Computed values

Q: What does a mean-field microkinetic model on RPBE//rev-vdW-DF2 (worse than guessing on published processes) give for two-step thermal ALD of Rh on the Rh(111) substrate (A: Rh(Me-amd)(CO)2, B: Si2H6) (doses: 10 Pa for 2 s then 100 Pa for 10 s, with 5 s purges, Me-amd: N,N'-dimethylacetamidinate) (remark: this model missed its lab check; the model has no sink for the precursor's carbon, so any that stays limits growth; unlimited, CVD-like growth from an endless supply of gas, with solid RhSi favoured)?
A: The net GPC (Rh, 100 °C) is 0.93 atoms/nm².